## TaAlSeS3 [C2/m]
r2SCAN+D3(BJ) results
remark: doubtful: the cell and its end members may not have kept one structure
ΔH_mix relative to AlTaS4 (P2/m) and AlTaSe4 (P2/m): 1.622 meV/atom